Computed values

Rb2SrIn (P4/mmm, tetragonal), same cell size and shape as Ba2SrIn; HISS+SOC (remark: doubtful); density of states N(E) averaged over approximately EF ± 0.2 eV: 1.196 states/eV per atom; average Fermi velocity: 2.128 10⁵ m/s
Ga2AlInAs3Sb (Cm, monoclinic); GW (G₀W₀@HSE06); calculated direct gap Eg,dir: 1.168 eV
AuGaSe2 (R-3m), on the lattice of AuAlSe2; PBEsol; calculated energy gap: 0.0 eV
CdScGaSe2Te2 (C2, monoclinic); LDA (remark: doubtful); harmonic mean of the directional hole effective masses: 1.337 m_e
RuPt2Cd (P4/mmm, tetragonal); PBEsol; ⟨ρλ⟩ (orientational average): 9.337 10⁻¹⁶ Ω m²; (ρλ)_ab: 7.048 10⁻¹⁶ Ω m²; out-of-plane (c-axis) ρλ product: 26.67 10⁻¹⁶ Ω m²; Poisson's ratio (Voigt–Reuss–Hill average): 0.328; longitudinal acoustic velocity (polycrystalline average): 4.559 km/s; S-wave velocity of the polycrystalline material: 2.308 km/s
ordered Ba0.25Sr0.75O (Pm-3m, cubic), under an applied pressure of 6 GPa; PBEsol (remark: without LO-TO splitting); highest Γ-point phonon frequency: 316 cm-1
SrCaLa4In2N2 (I4/mmm, tetragonal); HSE06; calculated energy gap: 0.0 eV
Rb2H2Te (C2/c, monoclinic); r²SCAN; atomic volume: 31 A^3/atom
C2H3AgClN (P21/m), at 4.5 GPa; PBEsol+D3; atomic volume: 10 A^3/atom
RbPN2 (Fd-3m, cubic); PBEsol; atomic volume: 13 A^3/atom
CdGa2SiO6 (P-3m1, trigonal); rVV10; polycrystalline shear modulus in the Voigt-Reuss-Hill approximation: 30.14 GPa; E_Hill: 80.47 GPa; c11: 197.9 GPa; c12: 130.5 GPa; c13: 39.07 GPa; c33: 71.03 GPa
tetragonal rutile SnO2, +0.75% (100) biaxial strain; vdW-DF-C09; E_strained − E_unstrained: 0.777 meV atom⁻¹; direction-averaged in-plane stress σip (positive for tension): 1.469 GPa